First-principles data

Ni in place of one Si atom in the top plane of the Ru/Si-terminated CsCl-type RuSi(110) surface by r2SCAN+rVV10 on rescaled rev-vdW-DF2 geometries (remark: the same calculation in rev-vdW-DF2 missed its lab check on pure metals) → E_sub (Ni replacing Si, vs. solid Si and FM solid Ni) 1.84 eV, ΔE_seg (this site minus the equivalent site at 4.2 Å depth) 0.37 eV
beta-Si3N4, oxygen interstitial defect, 1e20 neutral defects per cm³ at 300 K, in the relaxation time approximation by HSE06 (partly with r2SCAN force constants) + T-matrix and Boltzmann transport (remark: the same calculation in r2SCAN missed its lab check; this method makes the pure crystal's conductivity far too high) → frequency at which the cumulative κ_L reaches 50% of its total 3.8 THz, mean free path below which phonons carry 50% of the heat 390 nm
one Mo atom filling a single Al vacancy 4.4 Å beneath the Al/Ir-terminated (110) facet of IrAl by RPBE on rescaled rev-vdW-DF2 geometries (remark: the same calculation in rev-vdW-DF2 missed its lab check on pure metals) → E_sub (Mo replacing Al, solid Mo and Al as references) 3.31 eV
gaseous TiCl3Br⁺, doublet, cation of: bromotrichlorotitanium by ωB97X-D3(BJ) → zero-point energy 0.144 eV, lowest harmonic vibrational frequency 71 cm-1, highest harmonic frequency 590 cm-1
surface reaction SiCl3N(C(CH3)(NCH3))(CH3)(ads) → Me-amd(ads) + SiCl3(ads) on NiSi2(111) (Si termination), Me-amd: N,N'-dimethylacetamidinate by harmonic transition-state theory on r2SCAN+rVV10//rev-vdW-DF2 (remark: the same calculation in rev-vdW-DF2 missed its lab check on barriers; a lower, chelated state may have been missed; only an estimate, as no saddle converged) → log10 k_fwd (s⁻¹) at 200 °C 1.7, log10 k_fwd (s⁻¹) at 300 °C 3.7, log10 k_fwd (s⁻¹) at 400 °C 5.2
Rh on free-standing 1L h-BN with a single-ring hexavacancy by r2SCAN+rVV10 (remark: not checked against measurements; the atom falls into the opening, which then holds it; leaving the opening costs more) → trans-sheet penetration energy barrier measured from the as-landed position 0.00 eV
vapor-phase elimination of atomic Cl from IrCl(NH2) to give Ir(NH2) by r2SCAN-D4//ωB97X-D3(BJ) (remark: not checked against measurements; a ground state's spin is unsure) → bond strength (BDE, 0 K) 4.09 eV
Ti2N (space group P42/mnm), copper diffusion by exchange with a vacancy, replacing titanium, with a titanium-site vacancy as its partner by optB86b-vdW on r2SCAN geometries (remark: not checked against measurements) → vacancy–solute binding energy, positive for attraction 0.40 eV